Calculated properties

crystal; space group; system; functional; remark; result
reaction Al(CH3)3* → Al(CH3)2* + CH3* on Al/Ni-terminated NiAl(110) precovered with 3.0 (EtCp) per nm²; -; 1.64 nm² cell; rev-vdW-DF2; "this method missed its lab check on clean surfaces' barriers; the saddle has no imaginary mode on a rigid slab; the layer rearranges into a higher form than its reference, and a lower one may exist"; reverse reaction barrier with respect to separately adsorbed products 0.26 eV
HCl* → Cl* + H* on Si-terminated TaSi2(10-12) with 5.9 Si/nm² preadsorbed; -; 1.53 nm² cell; optB88-vdW//rev-vdW-DF2; "not checked against measurements; the search may have missed a lower arrangement of the layer"; reaction energy with each species adsorbed separately -1.19 eV
a single Mn adatom on monolayer WSe2 under 1.5% of biaxial tension; -; -; GGA-PBEsol; "the same calculation in r2SCAN+rVV10 missed its lab check on metal adatoms; a closer site of lower spin may have been missed"; Eb of the adatom relative to the free atom (negative = bound) -0.826 eV
gaseous Mn(NH2)(CO)3; -; name: amidotricarbonylmanganese; binary-encounter-Bethe (BEB) theory on Hartree-Fock orbitals with an ωB97M-V threshold; not checked against measurements; "electron-impact total ionization cross section (TICS) at 10 eV 0.166 Å²; electron-impact total ionization cross section (TICS) at 12 eV 0.576 Å²; electron-impact total ionization cross section (TICS) at 15 eV 1.35 Å²; electron-impact total ionization cross section (TICS) at 20 eV 3.19 Å²; electron-impact total ionization cross section (TICS) at 30 eV 7.23 Å²; electron-impact total ionization cross section (TICS) at 50 eV 11.3 Å²"
amorphous oxide with a metal composition of In:Ga:Zn = 1:3:6; -; "O atom (neighbours Ga at 1.91 Å (which has 4 O), Zn at 1.92 Å (3 O), Zn at 2.07 Å (4 O), Zn at 2.39 Å (5 O); 2.42 Å from the defect) at an O vacancy holding one H (charge +1; as H on metal; the missing O was bonded to 1 Ga and 3 Zn; nearest metals Ga at 1.7 Å, Zn at 2.0 Å, Zn at 2.1 Å, Zn at 2.6 Å and Zn at 3.4 Å)"; r²SCAN ΔSCF; "not checked against measurements; a learned potential made the glass; without the cell's charged background, about 0.2 eV higher per unit of positive charge"; O 1s XPS binding energy shift vs. the mean over O atoms in the defect-free film 0.09 eV
monoclinic ZrO2; #14; (Si(Zr) + Ge(Zr)) complex, charge -2, C1 symmetry; HSE06 at r²SCAN's lattice; the structure may be metastable in r2SCAN; ⟨d(Si–O)⟩ over 4 O neighbors of the defect Si 1.643 Å
alpha-quartz GeO2; P3121; Fe migration by the interstitial mechanism, path: the lowest for long-range travel along one line, charge +2; GGA-PBEsol; "a rival form or path lies close; the supercell may bias an open shell's anisotropy; not checked against measurements"; "∂Em/∂ε_biax in the (001) plane, tensile strain positive -37 meV/%; (∂Em/∂ε)_min over orientations, uniaxial stress along [100], tension positive -30 meV/%; (∂Em/∂ε)_max over orientations, uniaxial stress along [100], tension positive 19 meV/%"
hydrolysis of the Si–O bond in the SiO2 cluster model SiF3-OSi(OH)3 by H2O in aqueous solution; -; 2 further explicit waters, in pure water, associative path; B3LYP-D4/C-PCM; this method missed its lab check; Gibbs energy change at 25 °C on going from the structure at the foot of the ωB97M-V barrier to the one at its top 32.8 kJ mol⁻¹
amorphous oxide with a metal composition of In:Ga:Zn = 1:1:4; -; "O atom (bonded to 4 Zn; 2.66 Å from the defect) at interstitial H (charge -1; as H on metal; nearest metals In at 1.8 Å, In at 2.1 Å, Zn at 2.2 Å, Zn at 2.4 Å and Zn at 3.2 Å)"; r2SCAN meta-GGA; "such values missed their lab check; a learned potential made the glass; usually not the lowest form at this charge"; "¹⁷O quadrupolar coupling constant C_Q 1.53 MHz; quadrupolar asymmetry parameter ηQ 0.26"
β-Ga2O3; #12; (In(Ga) + Be(Ga)) complex, charge -1, on the Ga site with 4 O at 1.84 to 1.87 Å and the Ga site with 6 O at 1.94 to 2.07 Å, atom: O with 1 Be at 1.65 Å, 1 Ga at 1.91 Å and 1 In at 2.08 Å, 1.7 Å from the defect; PBEsol ΔSCF on r²SCAN geometries; such values missed their lab check; "ΔEB(O 1s) relative to the same site in the perfect lattice -1.10 eV; O 1s core-level shift with respect to the site-averaged pristine bulk value -1.32 eV"
dissociative step H2* → 2 H* on the Ru(0001) slab precovered to 1.9 hfac nm⁻²; -; 1.59 nm² cell, hfac: hexafluoroacetylacetonate; r²SCAN+rVV10//rev-vdW-DF2; "the same calculation in rev-vdW-DF2 missed its lab check on clean surfaces' barriers; the clean surface's value is doubtful; the clean surface's cell may differ in width"; transition-state energy relative to that on the clean surface, both referenced to the gas phase 0.01 eV
abstraction Ga(C2H5)3(g) + NH2(g) → Ga(CH3CH)(C2H5)2(g) + NH3(g); -; -; PBE0-D3(BJ)//ωB97X-D3(BJ); -; enthalpy of reaction at 298 K -57.1 kJ mol⁻¹
silicon (100) surface (2×1) whose dimers each carry one hydrogen atom and one OH group, with all the groups on the same side of the row; -; "N atom (in C16H41HfN4; bonded to H, 2 C and Hf) of reacted Hf(NEt2)4 (turned into C16H41HfN4 (with H from the slab, on O)), coverage 0.42 per nm²"; PBEsol ΔSCF on r²SCAN+rVV10 geometries; "not checked against measurements; the surface is metastable, as it has a lower form; other products may be lower"; N 1s binding energy shift with respect to N bonded to 2 C and Hf in gas-phase tetrakis(diethylamido)hafnium 1.42 eV
inward hopping of B at the Mo (111) facet; -; 1.9 B atoms/nm², from its most stable site on the surface to that up to 2.15 Å deep; BEEF-vdW on rescaled rev-vdW-DF2 geometries; "not checked against measurements; a whole plane shifted sideways, so it may depend on the slab's size"; effective barrier for the overall process, ZPE not included 2.28 eV
Al(C2H5)2Cl adsorbed on θ-CuAl2(101) (Al/Cu-terminated); -; -; detailed balance with unit sticking on rev-vdW-DF2; this method missed its lab check on binding energies; "lg(k_des/s⁻¹) at T = 200 °C 2.3; lg(k_des/s⁻¹) at T = 300 °C 4.9; lg(k_des/s⁻¹) at T = 400 °C 6.7"
MoP; #187; vacancy-mediated Au diffusion, on Mo's site, paired with a vacancy of Mo; PBEsol on r²SCAN geometries; "the same calculation in r2SCAN missed its lab check; a structure wasn't relaxed in its final electronic state; a saddle isn't fully relaxed"; activation energy for diffusion with a frozen-in vacancy concentration 3.77 eV